First-principles data

GGA-PBEsol predicts that Ag at the Σ13 (510)[001] symmetric tilt grain boundary in fcc Cu (one solute atom per 0.98 nm²) (remark: the same calculation in r2SCAN missed its lab check) has an E_seg at the most favorable segregation site, relative to a substitutional site in bulk Cu (negative if bound) of -0.86 eV.